DFT results

Q: What does r2SCAN meta-GGA give for manganese substituting for gallium neighboring magnesium substituting for gallium (Mn_Ga–Mg_Ga) in α-gallium nitride (charge -1, Cs symmetry, local vibrational mode: the 2nd highest of 4, in a phonon gap) (remark: its lab check passed, but had no case like this)?
A: The ²⁴Mg → ²⁶Mg isotope shift of the harmonic frequency (defect Mg atom substituted) is -5.6 cm⁻¹.

Task: estimate the r2SCAN meta-GGA result for Ge on Y's site next to interstitial H in cubic Y2O3 [Ia-3] (charge +2, C1 symmetry, local vibrational mode: the highest of 3 found about its light atoms, mainly a stretch of O-H) (remark: rough, as the stretch pulls hard on its neighbours).
Answer: harmonic frequency shift on replacing the defect's hydrogen with deuterium -900.2 cm⁻¹, harmonic isotopic frequency ratio ω_H/ω_D (D substituted for the H atom of the defect) 1.374 and change in harmonic vibrational frequency on ¹⁸O labelling of one ¹⁶O lying 0.99 Å from the H of the defect -10.6 cm⁻¹

Q: What does r2SCAN meta-GGA give for silicon substituting for germanium neighboring silicon substituting for germanium (Si_Ge–Si_Ge) in alpha-quartz germanium dioxide [P3121, no. 152] (charge 0, C1 symmetry, local vibrational mode: the 12th highest of 16, in a phonon gap) (remark: its lab check passed, but had no case like this)?
A: The harmonic frequency shift Δω of the defect with a ³⁰Si–³⁰Si pair relative to ²⁸Si–²⁸Si is -2.4 cm⁻¹.